{"formula": "Y₂MnZrS₆", "sg": "R3", "case": "magnetic moments in a 120° spiral", "xc": "DFT (PBEsol)", "highest spin moment of any atom [μ_B]": 4.140, "relative total energy (ferromagnetic start = 0) [meV per Mn atom]": -15.09}
{"formula": "TlPbCl₃", "sg": "Pnma", "case": "lattice fixed to that of TlPbBr₃", "xc": "DFT (PBEsol)", "remark": "doubtful: a control may not isolate what it is meant to, or may not be quite as described", "calculated bandgap energy [eV]": 2.81}
{"formula": "Na₂SiSe₃", "sg": "P2₁/c", "xc": "HSE06 hybrid DFT", "⟨d⟩ from the Na site to its 6 NNs [Å]": 3.105}
{"formula": "CSe", "sg": "Pnma", "xc": "rev-vdW-DF2", "harmonic mean of the directional hole effective masses [mₑ]": 1.875}